| compound | symmetry | system | functional | remark | result |
|---|---|---|---|---|---|
| Cd7HgS7Se | R3m | - | LC-ωPBE | - | calculated largest energy gap near the Fermi level 5.700 eV; calculated ε(lowest unoccupied) − ε(highest occupied) 5.700 eV |
| orthorhombic CdCu2SiS4 | Pmn21, No. 31 | substitutional gold on the cadmium site, 1 out of 4 | r2SCAN meta-GGA | - | unit cell dimension a 7.581 angstrom; lattice parameter b 6.415 angstrom; cell parameter along the c axis 6.244 angstrom; average nearest-neighbor distance at the 4-coordinate dopant site 2.506 angstrom; ΔV/V (per-atom volumes) -0.688 % |
| Rh5InAl4 | P4/mmm | Zn substituting for Al (site 1 of 2), 1 in 16 | r2SCAN+SOC | - | ΔE_sub 1.11 eV |
| orthorhombic Co2Mn2SiGe | Pmn21, No. 31 | - | PET-OMat-S (machine-learned potential) | - | bulk modulus B 157 GPa |
| FrAgSnCl4F2 | C2 | - | HSE06 hybrid DFT | - | volume 31.1 A^3/atom |
| orthorhombic CoZrGe | Pnma, No. 62 | - | r2SCAN+rVV10 | - | volume 15.2 A^3/atom |
| cubic AlNiPdRh | F-43m, No. 216 | substitutional copper on the nickel site, 1 out of 8 | HSE06 hybrid DFT | doubtful: the run may have ended in a false, metastable or unconverged electronic or spin state | DOS near EF (about ±0.4 eV) 0.296 states/eV per atom; spin polarization near EF -44.77 %; cell spin magnetic moment 10.4 Bohr magnetons; maximum spin magnetic moment on a single atom 1.368 Bohr magnetons |
| rhombohedral Sn2Pd4Mg | R-3m, No. 166 | - | r2SCAN+rVV10 | - | DOS near EF (about ±0.4 eV) 0.443 states/eV per atom |
| trigonal ZnHg2SeTe2 | P3m1, No. 156 | neutral selenium antisite on the mercury site (next to 4 Te), 24-atom supercell | PBEsol+SOC | doubtful: the moment doesn't fit the electron count, so bands are partly filled on this k-mesh | cell spin magnetic moment 1.807 Bohr magnetons; maximum spin magnetic moment on a single atom 0.418 Bohr magnetons; maximum absolute local orbital moment 0.037 Bohr magnetons |
| Fe3PtPd2 | Pmmm | (110) surface, 8.7 Å film | HSE06 hybrid DFT | - | DOS near EF (about ±0.2 eV) 0.308 states/eV per atom; spin polarization near EF -25.16 %; maximum spin magnetic moment on a single atom 3.560 Bohr magnetons |
| tetragonal Mn2YB2 | I4/mmm, No. 139 | - | HSE06 hybrid DFT | - | DOS near EF (about ±0.4 eV) 0.319 states/eV per atom; spin polarization near EF -6.92 %; maximum spin magnetic moment on a single atom 2.884 Bohr magnetons |
| cubic Cu2PdPt (110) | Fm-3m, No. 225 | t_film = 8.4 Å | r2SCAN meta-GGA | doubtful | DOS near EF (about ±0.2 eV) 1.354 states/eV per atom |
| hexagonal V5P3 | P63/mcm, No. 193 | neutral phosphorus antisite on the vanadium site (8-fold site), 32-atom supercell, P-rich conditions | DFT (PBEsol) | - | E_f 1.36 eV |
| BaMg2Sn2 | P4/nmm | (100) surface, 7.3 Å film | BEEF-vdW | - | DOS near EF (about ±0.2 eV) 0.428 states/eV per atom |
| Zr2V3Pt | P63/mmc | - | r2SCAN meta-GGA | - | calculated band gap 0.00 eV |
| tetragonal ScYN2 (110) | I41/amd, No. 141 | t_film = 9.9 Å | HSE06 hybrid DFT | - | surface energy per unit area 2.28 J m⁻² |
| orthorhombic AlInPAs | I212121, No. 24 | substitutional tin on the aluminum site, 1 out of 8 | r2SCAN meta-GGA | - | ΔE_sub 2.22 eV |
| orthorhombic ZnMgSe2 (100) | Pmn21, No. 31 | t_film = 10.2 Å | HSEsol | doubtful: it includes the strain energy of another functional's geometry | surface energy per unit area 0.47 J m⁻² |
| MgGa2SiN4 | I-42m | (100) surface, 9.1 Å film | DFT (PBEsol) | - | E_vac − E_VBM 5.95 eV |
| hexagonal Ni2Fe | P-62m, No. 189 | - | PET-OMat-S (machine-learned potential) | - | VRH shear modulus G 71.76 GPa; polycrystalline Young's modulus (Hill) 191.2 GPa; stiffness matrix element C11 332.7 GPa; stiffness matrix element C12 149.6 GPa; stiffness matrix element C13 98.81 GPa; stiffness matrix element C33 347.1 GPa |
| tetragonal Be4B | P4/nmm, No. 129 | - | HSE06 hybrid DFT | - | DOS near EF (about ±0.4 eV) 0.076 states/eV per atom |
| rhombohedral NbSeTe | R3m, No. 160 | atomically thin sheet, 3L | r2SCAN+SOC | doubtful | work function φ 5.43 eV |
| orthorhombic AlW5Ta6 | Immm, No. 71 | - | SG4 | - | DOS near EF (about ±0.4 eV) 0.692 states/eV per atom |
| monoclinic CuLiNa10As4 | P2/m, No. 10 | - | PET-MAD-S 1.6 (machine-learned potential) | - | VRH shear modulus G 9.17 GPa; polycrystalline Young's modulus (Hill) 24.44 GPa; highest Gamma-point phonon wavenumber of the calculated cell 541.5 cm^-1; E_mix (ref. Na5CuAs2 and Na5LiAs2, both R-3m) 0.966 meV atom⁻¹; Voigt-Reuss-Hill Poisson ratio ν_VRH 0.333; longitudinal sound velocity vl (polycrystalline) 3.668 km/s |